Calculated properties

Calculations on an atomically thin sheet of FeS [#129] (3 layers) with PBE+D3(BJ) (remark: doubtful) yield a DOS near E_F (about ±0.2 eV) of 0.511 states/eV per atom.
With PBE+U, we obtain for a neutral vacancy on the Cs sublattice (V(Cs)) in Cs2MnF6 [#225] (36-atom cell) a net spin magnetic moment per cell of 11 μB and a largest single-site spin moment (m_max) of 2.740 μB.
Calculations on neutral Al on the Ga site (Al(Ga)) (site 4 of 4) in ordered Ga0.8Al0.2Sb [#8] (30-atom cell, from the pure elements) with MACE-MPA-0 (machine-learned potential) yield a ΔE_f of -0.03 eV.
Calculations on C15 TaCo2 [Fd-3m] with DFT-LDA yield a DOS near E_F (about ±0.4 eV) of 1.482 states/eV per atom, a spin polarisation in the vicinity of the Fermi level of -5.86 % and a largest single-site spin moment (m_max) of 0.190 μB.
With DFT-LDA, we obtain for a neutral vacancy on the Ni sublattice (V(Ni)) (site 2 of 2) in Ni6GaSn [#187] (24-atom cell, from the pure elements) (remark: doubtful: it includes the strain energy of another functional's geometry) a ΔE_f of 1.35 eV.
With rVV10, we obtain for an atomically thin sheet of AlBN2 a CBM depth below vacuum of 2.21 eV.
With MACE-MPA-0 (machine-learned potential), we obtain for RuPtO4 [#65] (remark: without LO-TO splitting) a highest-frequency Γ mode without LO–TO splitting of 581 1/cm.
With PET-MAD-S 1.6+D3(BJ) (machine-learned potential), we obtain for ordered Hf0.75Ti0.25S2 [#10] a lowest zone-center optical phonon frequency (negative if imaginary) of 60.57 1/cm.
With DFT-LDA, we obtain for the (010) surface of CoNiGeSi [Pmc21] (5.7 Å film) a surface energy σ of 2.56 J m-2.
With GGA-PBE, we obtain for the (11-20) face of VCrMo2N4 [#164] (7.0 Å film) (remark: doubtful) a surface energy σ of 2.27 J m-2.
With GGA-PBEsol, we obtain for a neutral vacancy on the N sublattice (V(N)) in WTiN2 [#164] (36-atom cell) a DOS near E_F (about ±0.4 eV) of 0.357 states/eV per atom.
Calculations on the (010) face of orthorhombic Cd2SnO4 (5.0 Å film) with DFT-LDA yield a surface energy σ of 1.34 J m-2.
With DFT-LDA, we obtain for a neutral vacancy on the Sb sublattice (V(Sb)) in K2SbNbO6 [#25] (40-atom cell) a largest single-site spin moment (m_max) of 0.553 μB.
With GGA-PBE, we obtain for the (11-20) face of hexagonal FeSe [#194] (7.7 Å film) a DOS near E_F (about ±0.4 eV) of 1.324 states/eV per atom, a spin polarisation in the vicinity of the Fermi level of -34.81 % and a largest single-site spin moment (m_max) of 3.057 μB.
Calculations on Hf2ZrCN2 [P-3m1] with GGA-PBE yield a DOS near E_F (about ±0.2 eV) of 0.278 states/eV per atom.
With GGA-PBE, we obtain for the (110) surface of AuInSn [I4mm] (9.3 Å film) a surface energy σ of 0.28 J m-2.
Calculations on ordered AlSe0.5S0.5 [#164] with PET-OMAD-S+D3(BJ) (machine-learned potential) yield a volume of 21.9 Å³ per atom.
Calculations on Cl incorporated on the S sublattice (Cl(S)) (site 7 of 7) in ordered WS1.75Se0.25 [#156] (1 in 21) with GFN1-xTB (tight binding) (remark: doubtful: it relaxed to a cell whose proportions differ from the given one's by over 8%) yield a computed largest energy gap near the Fermi level of 0.346 eV and a computed occupied-unoccupied gap of 0.000 eV.
With PW91, we obtain for As incorporated on the Se sublattice (As(Se)) in a sheet of SnSSe (8.33% As) (remark: doubtful) a work function of 6.03 eV.
Calculations on TiGe2O6 [#5] with DFT-LDA (remark: doubtful) yield a conduction-band effective mass of 1.42 m₀.
Calculations on the (100) surface of Au4N3F3 [C2] (13.4 Å film) with RPBE+D3 (remark: doubtful: it includes the strain energy of another functional's geometry) yield a surface energy σ of 1.18 J m-2.
With HSE06@PBE, we obtain for the (100) surface of InGaAlSb3 [Imm2] (11.1 Å film) a CBM depth below vacuum of 3.81 eV.
With GGA-PBEsol, we obtain for ordered PtSi0.75Ge0.25 [#6] a crystallographic density D_x of 12.78 g cm⁻³, a mean nearest-neighbour (NN) spacing of 2.431 Å, an a of 5.628 Å, a b-axis lattice constant of 3.623 Å, a c-axis lattice parameter of 5.971 Å and a lattice angle β of the conventional cell of 90.17 °.
As measured, Na (bcc, Im-3m) has a work function of 2.75 eV. Calculations on the (001) face of Na [#223] (7.5 Å film) with PW91 yield a work function of 2.58 eV.
With GGA-PBE, we obtain for an atomically thin sheet of ordered WTe0.25S1.75 (remark: doubtful) a CBM depth below vacuum of 5.41 eV.
With HSE, we obtain for an atomically thin sheet of HfSSe [#156] (2 layers) a computed E_g (direct) of 2.358 eV.
With GGA-PBE, we obtain for neutral Te on the S site (Te(S)) (3-fold site) in a sheet of GeSb2S2Te2 (28-atom cell) (remark: doubtful) an E_vac − E_VBM of 5.09 eV.
Calculations on a sheet of TaSSe [P63mc] (4 layers) with PBE+D3(BJ) yield a DOS near E_F (about ±0.2 eV) of 0.765 states/eV per atom.
With GGA-PBEsol, we obtain for the (11-20) face of In3NPAs [#156] (6.0 Å film) a surface energy σ of 0.56 J m-2.
With PET-OMat-S (machine-learned potential), we obtain for HfTiSi2Ge2 [#3] a volume of 16.2 Å³ per atom.
Calculations on VCr2Ta3C6 [#143] with DFT-LDA yield a heat of formation of 0.07 eV atom⁻¹.
With MACE-MPA-0+D3(BJ) (machine-learned potential), we obtain for ZnSnO3 [#12] a volume of 12.5 Å³ per atom.